Calculated properties

[optB88-vdW] tetragonal Au2Nb5 (I4/mmm), neutral O interstitial defect, supercell size: 35 atoms, chemical potential limit: Nb-rich (remark: doubtful: it includes the strain energy of another functional's geometry): formation energy E_f = -3.78 eV
[OFR2] rhombohedral AlGa2As3 (R3), neutral As vacancy (site 3 of 4), 48-atom supercell, referenced to the pure elements (remark: doubtful: it includes the strain energy of another functional's geometry): formation energy E_f = 3.65 eV
[HSE06] tetragonal Al3CuRu2 (P4/mmm), neutral O interstitial defect, 24-atom supercell, referenced to the pure elements (remark: doubtful: it includes the strain energy of another functional's geometry): formation energy E_f = -1.98 eV
[PBEsol] InGaB2As4 (P1), neutral Ga vacancy, 32-atom cell, from the pure elements: formation energy E_f = 1.83 eV
[HSE06] orthorhombic Mo2WNbSe8 (Imm2), neutral Se vacancy (site 4 of 4), 24-atom supercell, referenced to the pure elements (remark: doubtful: it includes the strain energy of another functional's geometry): formation energy E_f = 2.83 eV
[LDA] orthorhombic BaClBr (Pnma), neutral Ba vacancy, 24-atom supercell, referenced to the pure elements (remark: doubtful: it includes the strain energy of another functional's geometry): formation energy E_f = 8.10 eV
[PBEsol] orthorhombic Si2CGe (Pmc21), neutral Ge vacancy (site 2 of 2), 32-atom supercell, referenced to the pure elements: formation energy E_f = 0.33 eV
[LDA] ZnIn5Te8 (C2), neutral In vacancy (site 1 of 4), 28-atom cell, from the pure elements (remark: doubtful: it includes the strain energy of another functional's geometry): formation energy E_f = 1.06 eV